Calculated properties

Calculations on O-site C (C(O)) in rutile VO2 [P4_2/mnm] (1 in 16) with BEEF-vdW yield a N(E) within ~0.4 eV of E_F of 0.424 states/eV per atom, a spin polarization near the Fermi level of 82.80 %, a net spin magnetisation per cell of 6 Bohr magnetons and a maximum atom-resolved spin moment of 1.203 Bohr magnetons.
With DFT (r2SCAN), we obtain for a neutral Pt monovacancy (V(Pt)) (site 2 of 2) in hexagonal Pt2Ni12Si7 [P-6] (42-atom cell, from the pure elements) a ΔE_f of 1.11 eV.
Calculations on a neutral Sn antisite on the Te site (Sn(Te)) (3-fold site) in monoclinic SnGe4Se3Te2 [Cm] (30-atom cell, from the pure elements) with DFT (r2SCAN) yield a ΔE_f of 1.29 eV.
With DFT-LDA, we obtain for vanadium-site W (W(V)) in 1T-VS2 [P-3m1] (1 in 9) a N(E) within ~0.4 eV of E_F of 0.586 states/eV per atom, a net spin magnetisation per cell of 0.009 Bohr magnetons and a maximum atom-resolved spin moment of 0.002 Bohr magnetons.
Calculations on a neutral Nb vacancy (8-fold site) in Ti4Nb3Pd [Pmmm] (32-atom cell, from the pure elements) with DFT (r2SCAN) yield a ΔE_f of 1.59 eV.
Calculations on Sc4N2Se3 [C2/m] with r2SCAN+SOC yield a hole effective mass m_h* harmonically averaged over directions of 0.503 m0.
With MACE-MPA-0+D3(BJ) (machine-learned potential), we obtain for a neutral K monovacancy (V(K)) (site 2 of 2) in monoclinic K2YScTe4 [P2/m] (32-atom cell, from the pure elements) a ΔE_f of 2.27 eV.
Calculations on orthorhombic Hg4S2SeTe [Amm2] with PET-OMat-S (machine-learned potential) yield a compression modulus of 42 GPa.